{"compound": "AlBSb₂", "space_group": "R3m, rhombohedral", "system": "neutral missing boron atom, 28-atom simulation cell", "method": "PBE", "remark": "doubtful", "average DOS within approximately ±0.4 eV of the Fermi level [states/eV per atom]": 0.178}
{"compound": "Ni₂TiBaSb₂ (112̄0)", "space_group": "R3m, rhombohedral", "system": "4.3 Å thick film", "method": "PBE", "electron affinity [eV]": 3.1}
{"compound": "khatyrkite (CuAl₂)", "system": "neutral missing copper atom, Al-rich case, periodic cell with 24 atoms", "method": "PET-OMat-S (machine-learned potential)", "defect formation energy [eV]": 0.3}
{"compound": "Ru2Cu3Al5", "space_group": "P4/mmm", "system": "Sn substituting for Al (next to 6 Al and 8 Ru), 1 in 20", "method": "LDA", "remark": "doubtful", "average DOS within approximately ±0.4 eV of the Fermi level [states/eV per atom]": 0.309}
{"compound": "ZrHfO₄", "space_group": "P2₁/m, monoclinic", "system": "neutral missing hafnium atom, 24-atom simulation cell", "method": "PBE", "remark": "doubtful", "total spin magnetic moment of the cell [μ_B]": 4, "largest atomic spin magnetic moment [μ_B]": 0.613}
{"compound": "In₃Ni₂", "space_group": "P3̄m1, trigonal", "method": "PBEsol", "average DOS within approximately ±0.2 eV of the Fermi level [states/eV per atom]": 0.339}
{"compound": "Ge₂SnN₄", "space_group": "R3m, rhombohedral", "method": "r2SCAN", "remark": "doubtful", "direction-averaged hole mass m_h (harmonic mean) [m_0]": 1.140}
{"compound": "CdI2-type HfS₂", "system": "substitutional phosphorus impurity at the sulfur site, -1% (0001) epitaxial strain, dopant fraction 1/18", "method": "PBE+D3(BJ)", "lattice constant a [Å]": 3.569, "c-axis lattice parameter [Å]": 5.679, "average of the 3 shortest interatomic distances from the doping site [Å]": 2.554, "per-atom volume change ΔV/V_0 [%]": -1.710}
{"compound": "PbMg (100)", "space_group": "C2/m, monoclinic", "system": "16.4 Å thick film", "method": "LDA", "calculated VBM–CBM gap [eV]": 0.0}
{"compound": "Cd6SnSb", "space_group": "P4/mmm", "system": "Pb substituting for Cd (next to 8 Cd and 2 Sb), 4.17% Pb", "method": "PBEsol", "average DOS within approximately ±0.4 eV of the Fermi level [states/eV per atom]": 0.335}
{"compound": "SrBaF₄ (112̄0)", "space_group": "R3̄m, rhombohedral", "system": "6.4 Å thick film", "method": "PBEsol", "calculated VBM–CBM gap [eV]": 5.3}
{"compound": "BaMoS4", "space_group": "I41/a", "system": "(001) surface, 8.1 Å film", "method": "HSE06@PBE", "ionization potential [eV]": 6.4}